DFT results

Compound; Space group; Functional; Shear modulus [GPa]; E [GPa]
NaBS2; R-3c; r²SCAN+rVV10; 8; 21
TiMo7; P4/mmm; r2SCAN meta-GGA; 108; 284
Fe3GeTe2; P63/mmc; r2SCAN meta-GGA; 17; 44
CaAs2O6; P-31m; r2SCAN meta-GGA; 73; 185